First-principles data

1. YGaAlN3(100) slab in P2_1, 10.2 Å thin film: GGA-PBE specific surface energy 1.57 J m-2
2. ZrGeSi(010) slab in Fdd2, 6.8 Å thin film: optB88-vdW (remark: doubtful: it includes the strain energy of another functional's geometry) specific surface energy 1.73 J m-2
3. platinum diantimonide(10-10) slab in P-3m1, 3.5 Å thin film: GGA-PBE specific surface energy 0.59 J m-2
4. wurtzite GaSb in P63mc, (11-20) surface, 6.6 Å film: SevenNet-0 (machine-learned potential) specific surface energy 0.31 J m-2